Computed values

* CoTi in Pm-3m, no. 221, neutral vacancy on the Co sublattice, Δμ_Co = 0 relative to the pure element: PBEsol on rescaled r2SCAN geometries (remark: not checked against measurements; run without spin, though r2SCAN and PBEsol would make the crystal ferromagnetic) defect formation enthalpy ΔHf 1.18 eV